Simulation summary

When ScNb4Cu [P4/mmm] is calculated with rVV10, the E_form is 0.13 eV atom⁻¹.
When Zr2TaB6 [P6/mmm] is calculated with PBEsol, the E_form is -0.97 eV atom⁻¹.
When the Cu-In compound Cu₅In [C2/m] is calculated with r2SCAN, the E_form is 0.03 eV atom⁻¹.
We ran MS0 on Zr₂SiN [R-3m] and found that its E_form is -1.05 eV atom⁻¹.
When Hg₃ZnSeTe₃ [R3m] is calculated with optB88-vdW (remark: doubtful: it includes the strain energy of another functional's geometry), the E_form is -0.17 eV atom⁻¹.
When the Ta-Ni-In compound TaNi₂In [Fm-3m] is calculated with RPA@r2SCAN, the E_form is -0.18 eV atom⁻¹.
We ran HSE06 on PdCu2Al3 [P4/mmm] and found that its E_form is -0.49 eV atom⁻¹.
When Zn₇S₂Se₃Te₂ [R3m] is calculated with r2SCAN, the E_form is -0.76 eV atom⁻¹.